Computed values

an O vacancy holding one H in amorphous InGaZnO4, mean over 5 sites with 3 In + 1 Zn around the site, Fermi level at the conduction band minimum, against ½O2 and ½H2; HSE06 (remark: a learned potential made the glass; not checked against measurements; some of its traps are shallow in r2SCAN, and may ionise in a larger cell); energy of formation for charge state -1: 4.72 eV